First-principles data

| Compound | System | Theory | Remark | Result |
|---|---|---|---|---|
| amorphous InGaZnO4 (cooled at 270 K/ps) | 11 non-hydroxyl O atoms (those within 4 Å of the defect) at interstitial H (charge -1; as a hydroxyl; nearest metals In at 2.6 Å, In at 2.7 Å, Ga at 2.8 Å, In at 2.8 Å and In at 3.0 Å) | r2SCAN | not checked against measurements; a learned potential made the glass; metals trap two of the electrons, and in HSE06 such forms are almost never as stable as charge +1; includes a lasting rearrangement of the glass; without the cell's charged background, about 0.2 eV higher per unit of positive charge | mean initial-state O 1s binding-energy shift (relative to the same atoms without the defect) 0.04 eV |
| dissociation of adsorbed COOH into adsorbed CO2 and H on the Al/Rh-terminated RhAl(110) surface | - | RPBE//rev-vdW-DF2 | not checked against measurements | reaction energy (each species adsorbed separately) 0.12 eV |
| Ti-doped polar orthorhombic HfO2 (Pca2₁) with Ti on 6.25% of cation sites | (111) film at +3% biaxial strain, one quasi-random Hf30Ti2O64 cell, single domain, axis 1 the long one and 3 along the polarization as counted from fluorite | r2SCAN+rVV10 | not checked against measurements; linear only in small strains | elastic constant C11 78 GPa; elastic constant C22 317 GPa; elastic constant C33 338 GPa; elastic constant C23 65 GPa; elastic constant C13 -27 GPa; elastic constant C12 -14 GPa |
| aqueous reaction of water with Si(NHSiH3)2F-NHSiH3 (a model cluster for silicon nitride) that breaks the Si–N bond with the help of H2PO4⁻ | 3 further explicit waters, etchant at 1 mol/L, associative path | LC-ωPBE-D3(BJ)/SMD//B3LYP-D4 | this method missed its lab check; ωB97M-V's Si-N barriers are far below those from measured etch rates | Gibbs energy barrier at 25 °C (largest rise from the reactants or any minimum reached first) 43.1 kJ/mol; log10 of the Eyring rate per bond in s⁻¹ (25 °C, 1 mol/L of etchant) 5.2 |